r2SCAN run on AlNi2Ta (Fm-3m, #225) finished: zero-point volume expansion = 0.39 % of volume, 300 K volume = 13.20 Å3/atom, density at room temperature = 10.23 g/cc, static bulk modulus = 210 GPa, volumetric elastic modulus at 0 K = 207 GPa, volumetric elastic modulus at room temperature = 202 GPa
r2SCAN run on AsNdOZn (P4/nmm, #129), 600 K finished: median group speed of heat-carrying modes in the direction of poorest heat conduction = 1.9 km s⁻¹, median relaxation time τ of the heat carriers in the most thermally resistive direction = 18 ps
r2SCAN run on LiCdBO3 (lithium cadmium borate) (P-1, #2) (remark: without LO-TO splitting) finished: ω_max(Γ) = 1264 cm-1
r2SCAN+rVV10 run on ordered BaTe0.25Se0.75 (Pmmm, #47) finished: one-dimensional r.m.s. amplitude of vibration of barium atoms at 0 K = 0.041 Å, one-dimensional r.m.s. amplitude of vibration of tellurium atoms at 0 K = 0.041 Å, one-dimensional r.m.s. amplitude of vibration of selenium atoms at 0 K = 0.048 Å